Simulation summary

According to DFT-LDA, the neutral Ge vacancy in GeSi$_{2}$C$_{3}$ in P3m1 (calculated in a cell of 24 atoms) (remark: doubtful: the moment doesn't fit the electron count, so bands are partly filled on this k-mesh) has a M$_{tot}$ per cell of 0.823 μB and a largest local magnetic moment (spin contribution) of 0.179 μB.
At the PET-MAD-S 1.6 (machine-learned potential) level, the neutral Se vacancy in a sheet of PtSe$_{2}$ (Se-rich limit, 36-atom supercell) shows an energy of formation of 2.46 eV.
At the GGA-PBEsol level, the (001) surface of La2SO6 in C2/c (4.0 Å film) shows an electron affinity χ of 1.14 eV.
At the rSCAN level, the AlGaAs$_{2}$(010) surface in Cm (thickness t = 9.9 Å) (remark: doubtful: it includes the strain energy of another functional's geometry) shows a surface energy of 0.70 J/m2.
According to r²SCAN, In substituting for Si in MnSiN2 in Pna21 (1 in 8) has an energy of substitution of 4.62 eV.
According to DFT-LDA, Al4P3As in R3m has a hole effective mass m$_{h}$* harmonically averaged over directions of 0.330 m_0.
According to GGA-PBE, a neutral Ni antisite on the Ge site in Ni$_{2}$GeSi in P2$_{1}$/m (relative to the pure elements, supercell of 32 atoms) has an energy of formation of 1.13 eV.
According to GGA-PBEsol, As substituting for S in Ag2S in Cmcm (under -1% of biaxial strain in the (001) plane, 25% As) has a ⟨d$_{NN}$⟩ (dopant site, 5-fold coordination) of 2.671 Å and a ΔV/V (per-atom volumes) of 7.192 %.
According to PBE0@PBE, the HfSnO$_{4}$(010) surface in P2$_{1}$/m (thickness t = 7.0 Å) has an ionisation energy of 8.85 eV.
According to GGA-PBE, the neutral Zn vacancy in zinc-blende ZnS in F$\bar{4}$3m (calculated in a cell of 32 atoms) (remark: doubtful: the moment doesn't fit the electron count, so bands are partly filled on this k-mesh) has a M$_{tot}$ per cell of 0.886 μB and a largest local magnetic moment (spin contribution) of 0.091 μB.
According to r²SCAN, V substituting for Mo in a sheet of MoSe2 (14.3% V) has an electron affinity χ of 5.38 eV.
According to PBE+D3(BJ), the zinc-blende InP(110) surface (thickness t = 10.4 Å) has a surface energy of 0.84 J/m2. Measurements on it find a surface energy of 0.86 J/m² ((110) face, fracture surface energy).
According to GGA-PBEsol, rock-salt PbSe has a calculated HOMO-LUMO gap of 0.179 eV.
At the GGA-PBEsol level, the (010) surface of W2MoGeSi5 in Cm (9.1 Å film) shows a surface energy of 2.40 J/m2.
According to rigid-ion Morse (force field), Zn4Sn3GeO12 in Cm has a highest Γ-point phonon frequency of the simulation cell of 987.4 1/cm.
According to MACE-MPA-0 (machine-learned potential), the PtCuGaAs(11$\bar{2}$0) surface in P3m1 (thickness t = 3.8 Å) has a surface energy of 0.73 J/m2.
At the PBE+D3(BJ) level, a sheet of BiSb3Se4Te2 in Pm (1 layer) shows an electron affinity χ of 4.64 eV.
At the r²SCAN level, SnGe$_{2}$Si$_{9}$ in P31m shows a mean atomic volume of 21.6 A^3/atom.
According to GGA-PBEsol, In$_{2}$SbAs in P$\bar{4}$m2 has a mixing enthalpy with respect to F$\bar{4}$3m InAs and F$\bar{4}$3m InSb of 21.21 meV per atom.
According to PET-OMAD-S (machine-learned potential), the GaAl$_{3}$N$_{4}$(11$\bar{2}$0) surface in P3m1 (thickness t = 6.3 Å) has a surface energy of 2.19 J/m2.
At the DFT-LDA level, Ti2Pt2GeSi in R3m shows a calculated energy band gap of 0.87 eV.
At the PBEsol+D3 level, the (010) surface of MgCd2ZnS4 in Cm (10.0 Å film) shows an ionisation energy of 6.19 eV.
At the GGA-PBEsol level, the BaHfN$_{2}$(11$\bar{2}$0) surface in R3m (thickness t = 5.5 Å) shows an electron affinity χ of 2.60 eV.
At the MS2 level, PbSiGe$_{2}$ in P$\bar{4}$m2 shows a density of states within about 0.4 eV of the Fermi energy of 0.090 states/eV per atom and a mixing enthalpy with respect to F$\bar{4}$3m SiGe and F$\bar{4}$3m PbGe of 86.75 meV per atom.